Computed values

Compound  Space group  Theory  Result
C10H6O4  Fdd2  r2SCAN+rVV10  n(C 2p) per atom summed over filled states 2.6; occupied C 2p band center relative to the valence band maximum -5.02 eV; n(H 1s) per atom summed over filled states 0.7; occupied H 1s band center relative to the valence band maximum -6.48 eV; n(O 2p) per atom summed over filled states 4.3; occupied O 2p band center relative to the valence band maximum -4.42 eV
Na2Nb3Cl9  C2/m  r2SCAN  n(Nb 4d) per atom summed over filled states 3.8; occupied Nb 4d band center relative to the valence band maximum -3.14 eV; n(Cl 3p) per atom summed over filled states 5.4; occupied Cl 3p band center relative to the valence band maximum -4.34 eV